Calculated properties

| Compound | Space group | System | Functional | Remark | Result |
|---|---|---|---|---|---|
| Ta3W5 | R32 | - | HSE06 | doubtful: it includes the strain energy of another functional's geometry | formation energy from the elements 0.04 eV atom⁻¹ |
| Al7P6As | R3m | neutral V_Al (site 7 of 7), 56-atom supercell | PBEsol+D3(BJ) | doubtful: the moment doesn't fit the electron count, so bands are partly filled on this k-mesh | total magnetization of the cell 1.223 μ_B; highest spin moment of any atom 0.248 μ_B |
| In8Te3Se3S2 | Pm | neutral S_In (site 8 of 8), 32-site supercell, all Δμ = 0 relative to the elemental phases | BEEF-vdW | doubtful: it includes the strain energy of another functional's geometry | defect formation energy 1.53 eV |
| YTaO4 | Pmn21 | (100) surface, 7.1 Å film | HSE06 | - | ionization potential (IP) 6.75 eV |
| ScNi7 | P-6m2 | - | PBEsol | - | DOS within ~0.4 eV of EF 1.335 states/eV per atom; electron spin polarization in an energy window around EF -39.52 %; highest spin moment of any atom 0.455 μ_B |
| Cs2NaTiBr6 | Fm-3m | (110) surface, 11.5 Å film | PBEsol | - | net spin moment 0.10 μB per atom |
| MgTiIrPt | I-4m2 | - | HSE06 | - | calculated band gap 0.00 eV |
| In3Sn4 | I4/mmm | Ga_In (next to 8 In and 4 Sn), 1 out of 15 | PBEsol | - | substitution energy 0.13 eV |
| kagome-staircase nickel orthovanadate | - | Mo_V, 1 out of 4 | r2SCAN+rVV10 | - | total magnetization of the cell 11 μ_B; highest spin moment of any atom 1.629 μ_B |
| NiGeO3 | R-3 | (0001) surface plane, slab thickness = 18.2 Å | HISS | - | net spin moment 0.40 μB per atom |
| Zr2Cu2Si2AsP | P4mm | Pt_Cu, 1 out of 8 | PBEsol | - | DOS within ~0.4 eV of EF 0.195 states/eV per atom |
| Rb3BAs2 | C2/c | (110) surface plane, slab thickness = 13.0 Å | HISS | - | calculated smallest direct gap 1.924 eV |
| ordered Sr0.5Ca0.5Te2 | P4/nbm | - | TPSS | doubtful: it includes the strain energy of another functional's geometry | formation energy from the elements -1.19 eV atom⁻¹ |
| LuCuAs2 | P4/nmm | (100) surface plane, slab thickness = 5.7 Å | mBEEF | - | DOS within ~0.2 eV of EF 0.452 states/eV per atom |
| Hf2CrSi2 | P4/mbm | - | HSE06 | doubtful: it includes the strain energy of another functional's geometry | formation energy from the elements -0.50 eV atom⁻¹ |
| HfTa2MoC3 | R3m | (11-20) surface plane, slab thickness = 6.2 Å | SevenNet-l3i5 (machine-learned potential) | - | surface energy per unit area 2.64 J m-2 |